1. antipolar orthorhombic (Pbca) HfO2 with Y on 6.25% of the cation sites and compensating vacancies on 1.56% of the O sites, clamped to the polar phase's (001) plane at -3% biaxial strain, in its own lowest orientation, one quasi-random Hf30Y2O63 cell: DFT (PBEsol) (remark: not checked against measurements) shortest edge length of the pseudo-cubic unit cell 4.882 Å, pseudocubic lattice parameter bpc, with apc ≤ bpc ≤ cpc 5.084 Å, length of the longest pseudocubic cell edge 5.286 Å
2. Ba+W co-substituted ZrO2 with the tetragonal P42/nmc structure (cation-site fractions: 3.12% Ba, 3.12% W), zero pressure, one Zr30BaWO64 SQS: DFT-LDA (remark: not checked against measurements) shortest edge length of the pseudo-cubic unit cell 5.054 Å, pseudocubic lattice parameter bpc, with apc ≤ bpc ≤ cpc 5.074 Å, length of the longest pseudocubic cell edge 5.141 Å
3. Hf0.5Zr0.5O2 (polar orthorhombic Pca2₁) doped with Ba on 6.25% of the cation sublattice and charge-balanced by vacancies on 3.12% of O sites, epitaxially strained to the (111) plane of the polar phase at -2% biaxial strain, in its own lowest-energy orientation, single Hf15Zr15Ba2O62 SQS: DFT (r2SCAN) (remark: not checked against measurements) shortest edge length of the pseudo-cubic unit cell 5.019 Å, pseudocubic lattice parameter bpc, with apc ≤ bpc ≤ cpc 5.108 Å, length of the longest pseudocubic cell edge 5.273 Å